Calculated properties

- AlTiTaO6 in P42nm, (100) surface, 6.9 Å film: AM05 (remark: doubtful: it includes the strain energy of another functional's geometry) specific surface energy 1.17 J/m²